Simulation summary

| compound | case | theory | remark | result |
|---|---|---|---|---|
| amorphous oxide of In and Zn in the atomic ratio 1:2 | In atom (with a share of the trapped electrons; neighbours O at 2.09, 2.11 and 2.13 Å; nearest metal Zn at 2.74 Å; 1.59 Å from the defect) at an O vacancy (charge 0; the missing O was bonded to 2 In and 1 Zn; nearest metals In at 1.6 Å, Zn at 1.6 Å, In at 2.1 Å, Zn at 2.9 Å and Zn at 3.2 Å) | HSE06 on r2SCAN geometries | such values missed their lab check, which had only other elements; a learned potential made the glass | C_Q(¹¹⁵In) -117 MHz; electric field gradient asymmetry parameter 0.45 |
| amorphous oxide of In and Ga in the atomic ratio 2:1 | In atom (neighbours O at 2.14, 2.17, 2.19, 2.23, 2.30 and 2.34 Å; nearest metal In at 3.10 Å; 2.68 Å from the defect) at interstitial H (charge +1; as a hydroxyl; nearest metals In at 2.4 Å, In at 2.4 Å, In at 2.7 Å, Ga at 2.7 Å and Ga at 2.9 Å) | r2SCAN meta-GGA | such values missed their lab check, which had only other elements; a learned potential made the glass | C_Q(¹¹⁵In) 52 MHz; electric field gradient asymmetry parameter 0.50 |
| amorphous oxide with a metal composition of In:Ga:Zn = 2:1:3 | In atom (bonded to 6 O; to 5 O without the defect; 3.39 Å from the defect) at an O vacancy (charge +2; the missing O was bonded to 1 Ga and 2 Zn; nearest metals Zn at 2.0 Å, Ga at 2.4 Å, Zn at 2.7 Å, Zn at 2.8 Å and Ga at 3.3 Å) | LAK on r2SCAN geometries | such values missed their lab check, which had only other elements; a learned potential made the glass; includes a lasting rearrangement of the glass | C_Q(¹¹⁵In) -155 MHz |
| amorphous oxide of In and Ga in the atomic ratio 3:1 | In atom (bonded to 6 O; 3.71 Å from the defect) at an O vacancy holding two H (charge +2; as one H on metal and a hydroxyl; the missing O was bonded to 2 In and 2 Ga; nearest metals Ga at 1.8 Å, In at 2.4 Å, Ga at 2.4 Å, In at 2.4 Å and Ga at 3.4 Å) | LAK on r2SCAN geometries | such values missed their lab check, which had only other elements; a learned potential made the glass | C_Q(¹¹⁵In) -280 MHz |
| amorphous In-Ga-Zn oxide (In:Ga:Zn = 5:1:3) | In atom (bonded to 6 O at 2.16 to 2.23 Å), defect-free, quenched sample 5 | LAK on r2SCAN geometries | such values missed their lab check, which had only other elements; a learned potential made the glass | C_Q(¹¹⁵In) 111 MHz |
| amorphous oxide with a metal composition of In:Ga:Zn = 2:1:2 | In atom (bonded to 4 O and 1 H; to 6 O without the defect; 1.92 Å from the defect) at an O vacancy holding one H (charge -1; as H on metal; the missing O was bonded to 3 In and 1 Ga; nearest metals Ga at 1.8 Å, In at 2.2 Å, In at 2.4 Å, In at 2.5 Å and Ga at 3.4 Å) | HSE06 on r2SCAN geometries | such values missed their lab check, which had only other elements; a learned potential made the glass; it may ionize in a larger cell; metals trap two of the electrons, and in HSE06 such forms are almost never as stable as charge +1 | C_Q(¹¹⁵In) 245 MHz |
| amorphous InGaZnO4 (cooled at 3 K/ps) | In atom (neighbours O at 2.17, 2.17, 2.20, 2.23 and 2.34 Å; H at 1.93 Å; nearest metal Ga at 3.05 Å; 1.93 Å from the defect) at an O vacancy holding two H (charge +2; as one H on metal and a hydroxyl; the missing O was bonded to 2 In and 2 Zn; nearest metals In at 2.1 Å, In at 2.1 Å, Zn at 2.2 Å, Zn at 2.5 Å and Ga at 3.4 Å) | r2SCAN meta-GGA | such values missed their lab check, which had only other elements; a learned potential made the glass | C_Q(¹¹⁵In) 268 MHz; electric field gradient asymmetry parameter 0.03 |
| amorphous oxide of In and Ga in the atomic ratio 1:1 | In atom (bonded to 5 O; 3.89 Å from the defect) at interstitial H (charge +1; as a hydroxyl; nearest metals Ga at 2.3 Å, Ga at 2.4 Å, Ga at 2.7 Å, Ga at 2.8 Å and In at 2.9 Å) | r2SCAN meta-GGA | such values missed their lab check, which had only other elements; a learned potential made the glass | C_Q(¹¹⁵In) 265 MHz; electric field gradient asymmetry parameter 0.17 |
| amorphous oxide of In and Ga in the atomic ratio 1:2 | In atom (bonded to 6 O; to 5 O without the defect; 3.99 Å from the defect) at an O vacancy holding one H (charge -1; as H on metal; the missing O was bonded to 3 In and 1 Ga; nearest metals Ga at 1.8 Å, In at 2.2 Å, In at 2.4 Å, In at 2.7 Å and Ga at 2.8 Å) | r2SCAN meta-GGA | such values missed their lab check, which had only other elements; a learned potential made the glass; metals trap two of the electrons, and in HSE06 such forms are almost never as stable as charge +1; includes a lasting rearrangement of the glass | C_Q(¹¹⁵In) 77 MHz; electric field gradient asymmetry parameter 0.71 |
| amorphous oxide with a metal composition of In:Ga:Zn = 2:3:1 | In atom (bonded to 6 O; 3.62 Å from the defect) at interstitial H (charge -1; as a hydroxyl; nearest metals Zn at 2.4 Å, In at 2.5 Å, In at 2.5 Å, Ga at 2.7 Å and Ga at 2.7 Å) | HSE06 on r2SCAN geometries | such values missed their lab check, which had only other elements; a learned potential made the glass; metals trap two of the electrons, and in HSE06 such forms are almost never as stable as charge +1; the sign means little, as η is near 1 | C_Q(¹¹⁵In) -109 MHz |
| amorphous In-Ga-Zn oxide (In:Ga:Zn = 1:1:2) | In atom (bonded to 5 O; 3.85 Å from the defect) at an O vacancy (charge 0; the missing O was bonded to 1 In and 2 Zn; nearest metals Zn at 1.6 Å, Zn at 1.6 Å, In at 2.1 Å, Zn at 2.8 Å and In at 3.0 Å) | HSE06 on r2SCAN geometries | such values missed their lab check, which had only other elements; a learned potential made the glass; the sign means little, as η is near 1 | C_Q(¹¹⁵In) -173 MHz |
| amorphous In-Ga-Zn oxide (In:Ga:Zn = 3:1:1) | In atom (neighbours O at 2.00, 2.03, 2.05 and 2.12 Å; nearest metal Ga at 3.13 Å; 2.39 Å from the defect) at an O vacancy (charge +2; the missing O was bonded to 3 In and 1 Zn; nearest metals Zn at 2.1 Å, In at 2.3 Å, In at 2.4 Å, In at 2.6 Å and Ga at 3.8 Å) | r2SCAN meta-GGA | such values missed their lab check, which had only other elements; a learned potential made the glass | C_Q(¹¹⁵In) 197 MHz; electric field gradient asymmetry parameter 0.89 |